First-principles data

compound; system; method; remark; ε(0/-1) relative to the valence band maximum of bixbyite In2O3 [eV]
interstitial H defect in the near-interface region of an amorphous Al2O3/bixbyite In2O3(001) stack; 2.6 Å deep on the bixbyite In2O3 side of interface 2, +1 charge state bonded to 1 O, -1 charge state bonded to 1 In; TASK; "one site in one model; a metastable level in HSE06; the same calculation in HSE06 missed its lab check"; 1.63